Calculated properties

When H2 adsorbed on a full inhibitor layer of pivalic acid (bound by tBuCOOH + OH* → C5H9O2* + H2O; 0.7 per nm²) on model SiOCH: methylated a-SiO2, 2.8 Si-CH3 nm⁻², 1.4 OH nm⁻² (1.45 nm² cell) is calculated with r2SCAN+rVV10 (remark: this method missed its lab check on layers' densities and losses; one patch of a glass that a learned potential made; the slab may have a lower form), the energy change on adsorption of the intact molecule (negative if bound) is -0.08 eV.